We ran PBEsol on HSE06 geometries on a F–H defect pair (F_i–H_i) in monoclinic HfO2 (P2_1/c, no. 14) (charge +1, spin 1/2, about C1 symmetry, nucleus: O with 3 Hf at 2.07 to 2.16 Å and 1 O at 2.23 Å, 2.23 Å from the atom with the most spin) and found that its ¹⁷O isotropic hyperfine coupling constant is -40.5 MHz, its axial component of the ¹⁷O hyperfine tensor, (A∥ − A_iso)/2 is -39.3 MHz, its ¹⁷O quadrupolar coupling constant CQ is -3.65 MHz and its Voronoi atomic spin population ρ is 0.247 electrons.
We ran r²SCAN on HSE06 geometries on a Ge–N defect pair (Ge_Si–N_O) in alpha-quartz SiO2 (P3_221, no. 154) (charge +1, spin 1, about C1 symmetry, nucleus: O with 2 Si at 1.58 to 1.63 Å, 2.65 Å from the atom with the most spin) (remark: in a test radical the isotropic part was over 25% off the all-electron value) and found that its ¹⁷O isotropic hyperfine coupling constant is -4.78 MHz and its axial component of the ¹⁷O hyperfine tensor, (A∥ − A_iso)/2 is -3.35 MHz.
We ran r²SCAN on HSE06 geometries on Al substituting for Zr in HfZrO4 (Pc, no. 7) (polar orthorhombic phase, Hf and Zr in alternate (001) planes, charge +1, spin 1, about C1 symmetry, nucleus: O with 2 Zr at 2.00 to 2.25 Å and 1 Hf at 2.13 Å, 2.69 Å from the atom with the most spin) (remark: a lower, rearranged state exists; in a test radical the isotropic part was over 25% off the all-electron value) and found that its ¹⁷O isotropic hyperfine coupling constant is -5.92 MHz and its axial component of the ¹⁷O hyperfine tensor, (A∥ − A_iso)/2 is -4.99 MHz.
When F on O's site next to interstitial H in alpha-Al2O3 (R-3c) (charge -1, spin 1/2, about C1 symmetry, nucleus: O with 4 Al at 1.79 to 2.06 Å, 1.88 Å from the atom with the most spin) is calculated with DD-PBE0 on HSE06 geometries (remark: this charge is never the stable one), the ¹⁷O isotropic hyperfine coupling constant is -194 MHz, the axial component of the ¹⁷O hyperfine tensor, (A∥ − A_iso)/2 is -12.7 MHz, the ¹⁷O quadrupolar coupling constant CQ is 1.77 MHz and the Voronoi atomic spin population ρ is 0.100 electrons.
We ran PBEsol on HSE06 geometries on a vacancy of Ga next to a vacancy of O in InGaZnO4 (P2/m) (Ga and Zn ordered in rows, charge 0, spin 1/2, on the O site with 2 Ga and 2 Zn at a mean 1.99 Å, about C1 symmetry, nucleus: O with 1 Ga at 1.88 Å and 1 Zn at 1.99 Å, with the most spin) and found that its ¹⁷O isotropic hyperfine coupling constant is -21.0 MHz, its axial component of the ¹⁷O hyperfine tensor, (A∥ − A_iso)/2 is -77.3 MHz, its ¹⁷O quadrupolar coupling constant CQ is -7.11 MHz and its Voronoi atomic spin population ρ is 0.519 electrons.
When As on O's site in monoclinic ZrO2 (P21/c) (charge 0, spin 1/2, on the O site with 3 Zr at a mean 2.09 Å, about C1 symmetry, nucleus: O with 4 Zr at 2.18 to 2.27 Å, 2.81 Å from the atom with the most spin) is calculated with hybrid DFT (HSE06) (remark: this charge is never the stable one), the ¹⁷O isotropic hyperfine coupling constant is -40.7 MHz, the axial component of the ¹⁷O hyperfine tensor, (A∥ − A_iso)/2 is -9.92 MHz, the ¹⁷O quadrupolar coupling constant CQ is -0.56 MHz, the asymmetry parameter η is 0.59, the Voronoi atomic spin population ρ is 0.076 electrons and the site-projected net spin of s character (PAW sphere) is 0.005 electrons.